First-principles data

HSE06 hybrid DFT predicts that TaV2Mo5 (I4/mmm) (on the lattice of TaNb2Mo5) has a density of states N(E) averaged over approximately EF ± 0.2 eV of 0.498 states/eV per atom. GGA-PBEsol gives Au3CuAg2 (C2/m) ([010] axis strained uniaxially by +1.5%) a density of states N(E) averaged over approximately EF ± 0.2 eV of 0.262 states/eV per atom, an E_strained − E_unstrained of 0.505 meV per atom and a longitudinal stress in uniaxial tension (+) or compression (−) of 0.705 GPa. GGA-PBEsol predicts that Rh3Ag (Cmmm) has a density of states N(E) averaged over approximately EF ± 0.2 eV of 1.718 states/eV per atom, an average vF of 3.016 10⁵ m/s, a direction-averaged ωp of 6.422 eV and a ρ0λ averaged over transport directions of 4.888 10⁻¹⁶ Ω m². r2SCAN+rVV10 predicts that ZrTaZn4 (F-43m) has a density of states N(E) averaged over approximately EF ± 0.2 eV of 0.906 states/eV per atom.